According to PBE, tetragonal RuNiCu (space group I4mm, tetragonal) ([100] axis strained uniaxially by +0.5%) has a density of states within about 0.2 eV of the Fermi level of 1.283 states/eV per atom, a mean Fermi velocity of 2.731 10⁵ m/s, an energy relative to the unstrained cell of 0.205 meV/atom and a uniaxial stress, positive in tension of 0.916 GPa.

At the PBE level, monoclinic LaAgSTe (space group P21/c, monoclinic) ((010) in-plane biaxial strain of -1.6%) shows a longest distance from La to its first shell of neighbours of 3.034 Å and a strain normal to the (010) plane of 1.403 %.